{"formula": "BiBO3", "sg": "P2_1/c", "xc": "DFT (r2SCAN)", "shear modulus μ [GPa]": 23, "Young's modulus E [GPa]": 56}
{"formula": "NaO3", "sg": "Pcca", "xc": "r2SCAN+rVV10", "shear modulus μ [GPa]": 11, "Young's modulus E [GPa]": 29}
{"formula": "Nb2Mo2O11", "sg": "Imm2", "xc": "r2SCAN+rVV10", "shear modulus μ [GPa]": 51, "Young's modulus E [GPa]": 127}
{"formula": "MnO2", "sg": "Pbcn", "xc": "r2SCAN+U", "shear modulus μ [GPa]": 145, "Young's modulus E [GPa]": 359}